r2SCAN+rVV10 gives AlMe3 adsorbed on bare GaP(110) (coverage 0.80 per nm², intact) a deformation energy of the surface of 0.61 eV, a deformation energy of the adsorbate of 2.48 eV, an interaction energy of the deformed adsorbate and surface of -4.51 eV and a nonlocal dispersion term of the adsorption energy of -0.36 eV. r2SCAN+rVV10 predicts that HCl on dehydrated amorphous SiO$_2$ with strained, exposed Si and 1.4 free OH/nm² (molecular adsorption, coverage 0.69 nm⁻²) (remark: one small patch, and a learned potential made the glass; the surface is metastable, as it has a lower form) has a deformation energy of the surface of 0.10 eV, a deformation energy of the adsorbate of 0.04 eV, an interaction energy of the deformed adsorbate and surface of -0.63 eV, a nonlocal dispersion term of the adsorption energy of -0.18 eV, a zero-point energy change on adsorption of 0.06 eV and a highest harmonic wavenumber of the adsorbate of 2247 cm-1. r2SCAN+rVV10 predicts that NF3 adsorbed on bare RuAl(110) (coverage 1.00 per nm², intact) (remark: at best metastable, as a reacted form is lower in r2SCAN+rVV10) has a deformation energy of the surface of 0.10 eV, a deformation energy of the adsorbate of 0.15 eV, an interaction energy of the deformed adsorbate and surface of -0.96 eV, a nonlocal dispersion term of the adsorption energy of -0.22 eV, a zero-point energy change on adsorption of -0.03 eV and a highest harmonic wavenumber of the adsorbate of 686 cm-1. r2SCAN+rVV10 gives Co(CO)3(NO) adsorbed on bare Ir(111) (coverage 0.98 per nm², intact) (remark: at best metastable, as a reacted form is lower in r2SCAN+rVV10) a deformation energy of the surface of 0.75 eV, a deformation energy of the adsorbate of 2.94 eV, an interaction energy of the deformed adsorbate and surface of -7.38 eV and a nonlocal dispersion term of the adsorption energy of -0.73 eV. r2SCAN+rVV10 gives InMe3 adsorbed on Si0.5Ge0.5(100)-(2×1), with one Cl on each dimer atom (molecular adsorption, coverage 0.82 nm⁻²) (remark: partly dissociated, with a bond stretched by over 18%; one random arrangement of the alloy; at best metastable, as a reacted form is lower in r2SCAN+rVV10; a bond of the surface opens) a deformation energy of the surface of 1.98 eV, a deformation energy of the adsorbate of 2.25 eV, an interaction energy of the deformed adsorbate and surface of -4.80 eV and a nonlocal dispersion term of the adsorption energy of -0.45 eV. r2SCAN+rVV10 predicts that F/rutile-GeO$_2$(110) (clean surface) (surface concentration 0.93E14 cm-2) (remark: a self-trapped state could be lower; the gap nearly closes, so it's sensitive to the cell and method) has a deformation energy of the surface of 1.22 eV, an interaction energy of the deformed adsorbate and surface of -3.63 eV, a nonlocal dispersion term of the adsorption energy of -0.10 eV, a zero-point energy change on adsorption of 0.07 eV and a highest harmonic wavenumber of the adsorbate of 691 cm-1. r2SCAN+rVV10 predicts that trimethylaluminium adsorbed on the Ge(111) surface with each topmost Ge bonded to a single Cl (molecular adsorption, coverage 0.80 nm⁻²) has a deformation energy of the surface of 0.00 eV, a deformation energy of the adsorbate of 0.01 eV, an interaction energy of the deformed adsorbate and surface of -0.38 eV and a nonlocal dispersion term of the adsorption energy of -0.24 eV. r2SCAN+rVV10 gives SiCl$_4$ on the SrO-terminated, hydroxylated tetragonal SrTiO$_3$(001) surface (3.3 nm⁻² OH bridging two Sr atoms, 3.3 nm⁻² lattice OH) (molecular adsorption, coverage 0.83 nm⁻²) (remark: the real surface's reconstruction is left out; the surface is metastable, as it has a lower form; at best metastable, as a reacted form is lower in r2SCAN+rVV10; a bond of the surface opens) a deformation energy of the surface of 2.64 eV, a deformation energy of the adsorbate of 4.94 eV, an interaction energy of the deformed adsorbate and surface of -10.52 eV, a nonlocal dispersion term of the adsorption energy of -0.52 eV, a zero-point energy change on adsorption of 0.03 eV and a highest harmonic wavenumber of the adsorbate of 749 cm-1. r2SCAN+rVV10 gives Al(NMe2)3 adsorbed on amorphous Al2O3 with 7.2 OH per nm² (coverage 0.90 per nm², intact) (remark: one small patch, and a learned potential made the glass; the surface is metastable, as it has a lower form; at best metastable, as a reacted form is lower in r2SCAN+rVV10; a bond of the surface opens) a deformation energy of the surface of 1.60 eV, a deformation energy of the adsorbate of 1.91 eV, an interaction energy of the deformed adsorbate and surface of -5.92 eV and a nonlocal dispersion term of the adsorption energy of -0.61 eV. r2SCAN+rVV10 predicts that atomic S adsorbed on hydroxylated monoclinic HfO2(-111), with 2.3 terminal OH and 2.3 bridging OH per nm² (surface concentration 0.76E14 cm-2) (remark: a bond of the surface opens) has a deformation energy of the surface of 1.10 eV, an interaction energy of the deformed adsorbate and surface of -3.36 eV, a nonlocal dispersion term of the adsorption energy of -0.18 eV, a zero-point energy change on adsorption of 0.05 eV and a highest harmonic wavenumber of the adsorbate of 749 cm-1. r2SCAN+rVV10 predicts that MoF$_6$ adsorption on fluorinated β-Ga$_2$O$_3$(010) (2.9 F_t and 8.7 F_br per nm²) (molecular adsorption, coverage 0.73 nm⁻²) (remark: the surface is metastable, as it has a lower form) has a deformation energy of the surface of 1.15 eV, a deformation energy of the adsorbate of 1.91 eV, an interaction energy of the deformed adsorbate and surface of -4.18 eV and a nonlocal dispersion term of the adsorption energy of -0.38 eV. r2SCAN+rVV10 predicts that hexafluorobutadiene adsorbed on bare Si(100), with buckled dimers (p(2×2)) (molecular adsorption, coverage 0.85 nm⁻²) has a deformation energy of the surface of 1.47 eV, a deformation energy of the adsorbate of 7.22 eV, an interaction energy of the deformed adsorbate and surface of -12.12 eV and a nonlocal dispersion term of the adsorption energy of -0.42 eV. r2SCAN+rVV10 predicts that AlMe3 adsorbed on GaN(10-10), with one NH2 on each top Ga and one H on each top N (molecular adsorption, coverage 1.01 nm⁻²) has a deformation energy of the surface of 0.42 eV, a deformation energy of the adsorbate of 0.45 eV, an interaction energy of the deformed adsorbate and surface of -2.45 eV and a nonlocal dispersion term of the adsorption energy of -0.38 eV. r2SCAN+rVV10 gives GaMe2(OiPr) adsorbed on bare Cu(111) (molecular adsorption, coverage 0.67 nm⁻²) a deformation energy of the surface of 0.07 eV, a deformation energy of the adsorbate of 1.14 eV, an interaction energy of the deformed adsorbate and surface of -2.87 eV and a nonlocal dispersion term of the adsorption energy of -0.68 eV. r2SCAN+rVV10 gives SiH$_2$I$_2$ adsorbed on a clean amorphous InGaZnO$_4$ surface (molecular adsorption, coverage 0.86 nm⁻²) (remark: one small patch, and a learned potential made the glass; at best metastable, as a reacted form is lower in r2SCAN+rVV10) a deformation energy of the surface of 1.54 eV, a deformation energy of the adsorbate of 2.54 eV, an interaction energy of the deformed adsorbate and surface of -5.83 eV, a nonlocal dispersion term of the adsorption energy of -0.58 eV, a zero-point energy change on adsorption of 0.04 eV and a highest harmonic wavenumber of the adsorbate of 2254 cm-1. r2SCAN+rVV10 predicts that ZrCp(NMe2)3 adsorbed on bare TiN(100) (coverage 0.86 per nm², intact) has a deformation energy of the surface of 0.76 eV, a deformation energy of the adsorbate of 2.85 eV, an interaction energy of the deformed adsorbate and surface of -6.00 eV and a nonlocal dispersion term of the adsorption energy of -1.33 eV. r2SCAN+rVV10 gives Sn(NMe2)4 adsorbed on β-Si3N4(0001) with 6.0 NH2 and 6.0 NH per nm² (coverage 0.67 per nm², intact) a deformation energy of the surface of 0.04 eV, a deformation energy of the adsorbate of 0.12 eV, an interaction energy of the deformed adsorbate and surface of -1.07 eV and a nonlocal dispersion term of the adsorption energy of -0.58 eV. r2SCAN+rVV10 predicts that CF$_4$ adsorbed on the clean W(110) surface (molecular adsorption, coverage 0.88 nm⁻²) has a deformation energy of the surface of 0.00 eV, a deformation energy of the adsorbate of 0.00 eV, an interaction energy of the deformed adsorbate and surface of -0.22 eV, a nonlocal dispersion term of the adsorption energy of -0.18 eV, a zero-point energy change on adsorption of 0.01 eV and a highest harmonic wavenumber of the adsorbate of 1243 cm-1. r2SCAN+rVV10 gives atomic N adsorbed on fluorinated wurtzite ZnO(10-10), with 11.9 F per nm² (surface concentration 0.75E14 cm-2) (remark: the surface is metastable, as it has a lower form; a bond of the surface opens) a deformation energy of the surface of 3.51 eV, an interaction energy of the deformed adsorbate and surface of -5.17 eV, a nonlocal dispersion term of the adsorption energy of -0.12 eV, a zero-point energy change on adsorption of 0.11 eV and a highest harmonic wavenumber of the adsorbate of 1098 cm-1. r2SCAN+rVV10 gives CF$_2$ adsorbate on a clean MgO(100) substrate (molecular adsorption, coverage 0.71 nm⁻²) (remark: at best metastable, as a reacted form is lower in r2SCAN+rVV10) a deformation energy of the surface of 0.75 eV, a deformation energy of the adsorbate of 0.72 eV, an interaction energy of the deformed adsorbate and surface of -3.22 eV, a nonlocal dispersion term of the adsorption energy of -0.18 eV, a zero-point energy change on adsorption of 0.08 eV and a highest harmonic wavenumber of the adsorbate of 1066 cm-1. r2SCAN+rVV10 gives Mo(NMe2)4 adsorbed on bare Cu2O(111) (molecular adsorption, coverage 0.81 nm⁻²) (remark: partly dissociated, with a bond stretched by over 18%) a deformation energy of the surface of 1.10 eV, a deformation energy of the adsorbate of 3.06 eV, an interaction energy of the deformed adsorbate and surface of -7.54 eV and a nonlocal dispersion term of the adsorption energy of -1.09 eV. r2SCAN+rVV10 gives HfCl$_4$ adsorption on fluorinated bixbyite Y$_2$O$_3$(111), bridging F coverage 3.1 nm⁻² (molecular adsorption, coverage 0.52 nm⁻²) (remark: partly dissociated, with a bond stretched by over 18%) a deformation energy of the surface of 2.71 eV, a deformation energy of the adsorbate of 3.87 eV, an interaction energy of the deformed adsorbate and surface of -9.79 eV, a nonlocal dispersion term of the adsorption energy of -0.58 eV, a zero-point energy change on adsorption of 0.02 eV and a highest harmonic wavenumber of the adsorbate of 333 cm-1. r2SCAN+rVV10 predicts that CoCp(CO)2 adsorbed on hydroxylated anatase TiO2(001), with 4.7 terminal OH per nm² (molecular adsorption, coverage 0.78 nm⁻²) (remark: the real surface's reconstruction is left out) has a deformation energy of the surface of 0.04 eV, a deformation energy of the adsorbate of 0.01 eV, an interaction energy of the deformed adsorbate and surface of -0.85 eV and a nonlocal dispersion term of the adsorption energy of -0.44 eV. r2SCAN+rVV10 predicts that EtI adsorbed on hydroxylated monoclinic ZrO2(-111), with 4.5 bridging OH per nm² (coverage 0.75 per nm², intact) has a deformation energy of the surface of 0.06 eV, a deformation energy of the adsorbate of 0.00 eV, an interaction energy of the deformed adsorbate and surface of -0.81 eV and a nonlocal dispersion term of the adsorption energy of -0.35 eV.